| Formula | Functional | Remark | log10 k_fwd (s⁻¹) at 200 °C | log10 k_fwd (s⁻¹) at 300 °C | log10 k_fwd (s⁻¹) at 400 °C | Base-10 logarithm of the per-site reverse rate constant in s⁻¹ at 300 °C and unit coverages |
|---|---|---|---|---|---|---|
| bond scission of adsorbed COH that gives CO* and H* on molybdenum (110) | harmonic transition-state theory on RPBE//rev-vdW-DF2 | - | 4.3 | 5.8 | 6.9 | -2.1 |
| elementary step Ru(CH3NC(CH3)NCH2)(ads) → Ru(ads) + CH3NC(CH3)NCH2(ads) on the Ru(0001) surface | harmonic transition-state theory on optB88-vdW//rev-vdW-DF2 | the same calculation in rev-vdW-DF2 missed its lab check on barriers | 7.4 | 8.3 | 8.9 | 6.2 |